Simulation summary

- fourth transition state in the aqueous cleavage of the Si-O bond of Si(OH)3-OGe(OH)3 (a cluster model of SiGe's oxide) by water, 3 further explicit waters, in pure water, associative path; at this point: Si-O breaks: B3LYP-D4/C-PCM Si–O distance to the leaving group 2.314 Å, imaginary frequency (absolute value) 135 cm^-1
- second transition state in the aqueous cleavage of the Si-O bond of Si(OH)2-O in the ring Si(OH)2O(SiH2O) (a cluster model of strained SiO2) by HF2⁻, 3 further explicit waters, etchant at 1 mol/L, associative path; at this point: Si-O breaks and H transfer: B3LYP-D4/C-PCM Si–O distance to the leaving group 2.073 Å, imaginary frequency (absolute value) 88 cm^-1